Simulation summary

With PBE0@PBE, we obtain for the (10-10) surface of InAlO3 [P63/mmc] (5.6 Å film) a calculated lowest direct band-gap energy E_dir of 3.900 eV. Calculations on Zn incorporated on the Mn sublattice in MnS [I-4m2] (1 in every 16 substituted) with r2SCAN yield a substitutional energy of 0.43 eV.